First-principles data

Compound	System	Theory	Remark	Result
freestanding polar orthorhombic (Pmn2_1) HfO2 (011) slab with 5 cation layers	indexed on a 3.4 × 5.1 × 3.8 Å cell, with 2 H2O taken up on each face per 43 Å² cell, faces named by its polarization as cut	PBEsol on r2SCAN+rVV10 geometries	not checked against measurements; the film left that phase as it relaxed, and what it became depends on the search	surface excess energy per unit area relative to the parent crystal and gaseous H2O at 0 K, averaged over both sides -0.148 J/m²; energy with respect to the bulk monoclinic (P21/c) phase and isolated H2O at 0 K 75.0 meV per cation
a free-standing (0001) film of 6 cation layers cut from wurtzite (P63mc) AlN	2×2 cell, with 4 × (Cl⁻ added on the positive face and H⁺ added on the negative face) per 33 Å² cell	LDA on r2SCAN+rVV10 geometries	not checked against measurements; unsure, as the film's gap is nearly or fully closed in r2SCAN+rVV10; includes the effect of the field from its faces' net charge	surface excess energy per unit area relative to the parent crystal and gaseous HCl at 0 K, averaged over both sides 0.186 J/m²; energy above the bulk hexagonal wurtzite phase (P63mc) plus free HCl at 0 K 32.2 meV per cation; total-energy change per pair of compensating surface charges, relative to the bare film, with HCl consumed (negative if favored) -3.666 eV
free-standing (011) slab of polar orthorhombic (Pca21) ZrO2 with 8 cation layers	polar axis c, 1×2 cell, with 3 × (F⁻ added on the positive face and O replaced by F on the negative face) per 76 Å² cell	one-shot HSE06 on r2SCAN+rVV10 orbitals and geometries	not checked against measurements; includes the effect of the field from its faces' net charge; it may have no barrier to the lower form; only metastable	excess energy normalised to surface area, averaged over both sides, taking the crystal and free HF and H2O at 0 K as zero 0.608 J/m²; E − E_ref (ref.: bulk monoclinic P21/c with isolated HF and H2O at 0 K) 241.9 meV per cation
free-standing (011) slab of polar orthorhombic (Pca21) Hf0.5Zr0.5O2 with 8 cation layers	polar axis c, Hf and Zr in alternate planes, with 4 H2O taken up on each face per 37 Å² cell	PBEsol on r2SCAN+rVV10 geometries	not checked against measurements; includes the effect of the field from its faces' net charge	surface excess energy per unit area relative to the parent crystal and gaseous H2O at 0 K, averaged over both sides -0.428 J/m²; energy with respect to the bulk monoclinic (P21/c) phase and isolated H2O at 0 K -69.9 meV per cation